Simulation summary

NbW9 (Cmmm) by DFT (r2SCAN) → V/N 16.1 Å^3/atom